Calculated properties

## trigonal Mg$_2$Ga$_2$Se$_2$S$_3$ in P-3m1, conduction electrons
HSE06 + SOC results
maximum power factor divided by relaxation time at 300 K with a Seebeck coefficient magnitude of at least 100 μV/K: 2.1 ×10¹⁰ W/(m K² s)
maximum power factor divided by relaxation time at 600 K with a Seebeck coefficient magnitude of at least 100 μV/K: 18 ×10¹⁰ W/(m K² s)
maximum power factor divided by relaxation time at 900 K with a Seebeck coefficient magnitude of at least 100 μV/K: 42 ×10¹⁰ W/(m K² s)

## Cu2SnO3 in Imm2, holes
r2SCAN + SOC results
remark: The undoped crystal's own electrons and holes change the coefficient by 10 μV/K or more up to 10²¹ per cm³ at 300 K, up to 10²¹ at 600 K and up to 10²¹ at 900 K, and the second set's often at heavier doping and lower temperature too. Those values, of which some even have their sign reversed, hang on the overlap, and on giving electrons and holes the same relaxation time. r2SCAN can close a real gap. HSE06 gives these bands no gap
largest ratio of power factor to scattering time at 300 K: 4.5 ×10¹⁰ W/(m K² s)
largest ratio of power factor to scattering time at 600 K: 4.6 ×10¹⁰ W/(m K² s)
largest ratio of power factor to scattering time at 900 K: 1.1 ×10¹⁰ W/(m K² s)